First-principles data

rev-vdW-DF2 run on Mo(NH)(PF3) adsorbed on Mo/N-terminated β-Mo2N(001) (remark: some starts fell apart, so it may be short-lived) finished: longest F–P bond in the adsorbed species = 1.75 angstrom, r(Mo–N) within the adsorbate = 2.07 angstrom, r(N–H) within the adsorbate = 1.03 angstrom